Computed values

BLYP run on tetragonal ordered PtGe0.5Si0.5 (space group P4/mmm), pressure: 8 GPa finished: DOS near E_F (about ±0.2 eV) = 0.516 states/eV per atom, Fermi-surface average of v_F = 6.351 10⁵ m/s
DFT (PBE) run on tetragonal PtNi3AuZn3 (space group P-4m2), under biaxial strain of +0.8% in the (100) plane (remark: doubtful: the average over energy may be far from the value at the Fermi level itself, and can even change the other way) finished: DOS near E_F (about ±0.2 eV) = 0.670 states/eV per atom
r2SCAN+D4 run on hexagonal Mg2SbS2 (space group P63/mmc) (remark: doubtful) finished: DOS near E_F (about ±0.2 eV) = 0.855 states/eV per atom
DFT-LDA run on monoclinic VNbMo2 (space group P2/m), constrained to the TaNbMo2 lattice finished: DOS near E_F (about ±0.2 eV) = 0.780 states/eV per atom, Fermi-surface average of v_F = 4.967 10⁵ m/s
LAK run on rhombohedral SnP3 (space group R-3m) finished: DOS near E_F (about ±0.2 eV) = 0.205 states/eV per atom
DFT-LDA run on TiMoC2 (space group R-3m), at 9 GPa finished: DOS near E_F (about ±0.2 eV) = 0.308 states/eV per atom, Fermi-surface average of v_F = 5.646 10⁵ m/s
DFT-LDA run on GaAl3As4 (space group P-3m1), -3.6% biaxial strain in the (11-20) plane finished: DOS near E_F (about ±0.2 eV) = 0.284 states/eV per atom
RPBE run on L12 Pd3Au, under biaxial strain of -1% in the (110) plane finished: DOS near E_F (about ±0.2 eV) = 1.276 states/eV per atom